DFT results

We ran r2SCAN on In2AgS4 (space group Fd-3m) and found that its 400–700 nm absorption cross section per volume of a sphere in water in the small-particle limit is 3.9 μm²/μm³ and its 700–1350 nm absorption cross section per volume of a sphere in water in the small-particle limit is 20 μm²/μm³.

When Rb2TiW3O12 (space group C2) is calculated with r2SCAN, the cohesive energy with SOC is 6.04 eV per atom.